Ta4NbW (Amm2) by PBEsol → electronic DOS in a window of about ±0.4 eV centered on the Fermi energy 1.132 states/eV per atom, G_Hill 66.37 GPa, Young's modulus (Voigt–Reuss–Hill average) 180.8 GPa, highest zone-center phonon frequency of the computed cell 205.7 cm^-1, formation energy referenced to the Cmmm phases of Nb5W and Ta5W -3.968 meV per atom, Poisson's ratio (Hill) 0.362
BaCuGe3 (I4mm) by r2SCAN → E_form -0.37 eV atom⁻¹
SnGeSi4 (P3m1), ε_[0001] = +1.6%, uniaxial by SCAN → electronic DOS in a window of about ±0.4 eV centered on the Fermi energy 0.086 states/eV per atom
InB3P3Sb (R3m) by r2SCAN+D4+SOC → V/N 16.2 Å3/atom
NbCo (P2/m) by LDA → V/N 13.4 Å3/atom
GeSi5C6 (P-4m2) by r2SCAN → lowest q = 0 optical phonon frequency ν_opt (minus sign if imaginary) 170.8 cm^-1, mean κ_lat (T = 300 K) 203.3 W m⁻¹ K⁻¹, lattice thermal conductivity perpendicular to the c axis at 300 K 245.4 W m⁻¹ K⁻¹, direction-averaged lattice contribution to the thermal conductivity at 300 K with every element isotopically pure 256.7 W m⁻¹ K⁻¹
AlGa3Sb2Bi2 (Fmm2) by HSE06 → V/N 30.5 Å3/atom
Ba3N2 (R-3c) by GLLB-SC → calculated E_gap 1.28 eV